Computed values

LaMgCu2Ge2 (P-3m1, trigonal) was studied in r2SCAN, where its colour CIELAB (L*) equals 73, its colour CIELAB (a*) equals 2, its colour CIELAB (b*) equals 0.00 and its colour CIELAB (C*) equals 2. Within r2SCAN, Ta3NbGa2C2 (P3m1, trigonal) is found to have a colour CIELAB (L*) of 74, a colour CIELAB (a*) of 2, a colour CIELAB (b*) of -2 and a colour CIELAB (C*) of 3.